According to r2SCAN+rVV10, a shorted parallel-plate capacitor made of (0001)-oriented WZ Al0.67Sc0.33N and (111)-oriented, titanium-terminated TiN electrodes (8 cation planes thick, ordered alloy with zigzag chains of the rarer cation, rock-salt TiN strained to fit the film, single domain, with 1/3 F added for each outermost cation at its top interface, polarized away from the top interface, at the interface that the polarization points away from) (remark: not checked against measurements; the electrode is strained by up to 5.6%; an interface reacted; the film reconstructed here) has a Δz_max of the film's N beyond its outermost cations of 1.24 Å.